DFT results

OCH3-terminated α-cristobalite SiO2(101) at 4.9 OCH3 nm⁻², etch step (*O)3Si(OCH3) + HF(g) → (*O)2SiF(OCH3) + *OH (HF breaking the Si-O back bond), periodic slab with a lateral area of 1.63 nm² by r²SCAN+rVV10 -> Si-F distance at the transition state (a bond that the reaction forms) 1.96 Å, O-H distance at the transition state (a bond that the reaction forms) 1.09 Å, scissile F–H bond length in the transition structure 1.28 Å, scissile Si–O bond length in the transition structure 1.78 Å, lower-bound value of the transition structure's imaginary frequency 459 cm⁻¹